Computed values

crystal & case & theory & remark & result \\
\hline
a-In–Ga–Zn–O with cation ratio In:Ga:Zn = 2:2:1 & O atom (bonded to 2 Ga and 1 Zn; 2.37 Å from the defect) at interstitial H (charge +1; as a hydroxyl; nearest metals Ga at 2.5 Å, In at 2.7 Å, Ga at 2.8 Å, Zn at 2.8 Å and In at 2.9 Å) & LAK on r²SCAN geometries & such values missed their lab check; a learned potential made the glass & ¹⁷O quadrupole coupling C_Q (eQV_zz/h) 4.69 MHz \\
amorphous Ga-Zn oxide (Ga:Zn = 5:1) & O atom (neighbours Ga at 1.84 Å (which has 3 O), Ga at 1.86 Å (4 O), Zn at 1.87 Å (4 O); 2.96 Å from the defect) at an O vacancy (charge 0; the missing O was bonded to 3 Ga; nearest metals Ga at 1.5 Å, Ga at 1.6 Å, Ga at 2.2 Å, Ga at 3.4 Å and Ga at 3.7 Å) & r2SCAN meta-GGA & such values missed their lab check; a learned potential made the glass & ¹⁷O quadrupole coupling C_Q (eQV_zz/h) 5.24 MHz; quadrupolar asymmetry 0.46 \\
low-density a-InGaZnO4 (ρ = 5.24 g/cm³) & O atom (bonded to 2 In and 1 Zn; 3.98 Å from the defect) at an O vacancy holding one H (charge +1; as H on metal; the missing O was bonded to 2 Ga and 1 Zn; nearest metals Ga at 1.7 Å, Ga at 1.8 Å, Zn at 3.4 Å, Ga at 3.9 Å and In at 3.9 Å) & LAK on r²SCAN geometries & such values missed their lab check; a learned potential made the glass & ¹⁷O quadrupole coupling C_Q (eQV_zz/h) 4.83 MHz \\
a-InGaO (In:Ga = 1:2) & O atom (bonded to 1 In and 2 Ga; to 1 In and 3 Ga without the defect; 3.40 Å from the defect) at interstitial H (charge -1; as a hydroxyl; nearest metals Ga at 2.3 Å, Ga at 2.6 Å, Ga at 2.7 Å, In at 2.8 Å and Ga at 3.1 Å) & r2SCAN meta-GGA & such values missed their lab check; a learned potential made the glass; metals trap two of the electrons, and in HSE06 such forms are almost never as stable as charge +1; includes a lasting rearrangement of the glass & ¹⁷O quadrupole coupling C_Q (eQV_zz/h) 4.89 MHz; quadrupolar asymmetry 0.39 \\
a-In–Ga–Zn–O with cation ratio In:Ga:Zn = 3:1:1 & O atom (bonded to 4 Zn; 3.07 Å from the defect) at an O vacancy holding one H (charge +1; as H on metal; the missing O was bonded to 1 In and 3 Zn; nearest metals In at 2.0 Å, Zn at 2.1 Å, Zn at 2.2 Å, Zn at 2.7 Å and Zn at 3.2 Å) & HSE06 on r²SCAN geometries & such values missed their lab check; a learned potential made the glass; the sign means little, as η is near 1 & ¹⁷O quadrupole coupling C_Q (eQV_zz/h) -0.88 MHz \\
a-In–Ga–Zn–O with cation ratio In:Ga:Zn = 4:2:3 & O atom (bonded to 1 In and 3 Zn; 3.56 Å from the defect) at interstitial H (charge -1; as a hydroxyl; nearest metals Zn at 2.3 Å, Ga at 2.3 Å, Zn at 2.6 Å, Zn at 2.7 Å and In at 2.7 Å) & LAK on r²SCAN geometries & such values missed their lab check; a learned potential made the glass; metals trap two of the electrons, and in HSE06 such forms are almost never as stable as charge +1 & ¹⁷O quadrupole coupling C_Q (eQV_zz/h) -1.05 MHz \\
a-InGaO (In:Ga = 3:1) & O atom (bonded to 4 In; 2.79 Å from the defect) at an O vacancy holding one H (charge -1; as H on metal; the missing O was bonded to 2 In and 2 Ga; nearest metals Ga at 2.0 Å, In at 2.2 Å, In at 2.4 Å, Ga at 2.5 Å and Ga at 3.3 Å) & HSE06 on r²SCAN geometries & such values missed their lab check; a learned potential made the glass; it may ionize in a larger cell; metals trap two of the electrons, and in HSE06 such forms are almost never as stable as charge +1; includes a lasting rearrangement of the glass & ¹⁷O quadrupole coupling C_Q (eQV_zz/h) 0.96 MHz \\
a-In–Ga–Zn–O with cation ratio In:Ga:Zn = 2:1:1 & O atom (neighbours In at 2.08 Å (which has 5 O), In at 2.13 Å (6 O), In at 2.16 Å (5 O); 2.86 Å from the defect) at an O vacancy (charge 0; the missing O was bonded to 2 In and 2 Zn; nearest metals Zn at 1.6 Å, Zn at 1.9 Å, In at 2.1 Å, In at 2.5 Å and Ga at 3.4 Å) & r2SCAN meta-GGA & such values missed their lab check; a learned potential made the glass & ¹⁷O quadrupole coupling C_Q (eQV_zz/h) 4.22 MHz; quadrupolar asymmetry 0.70 \\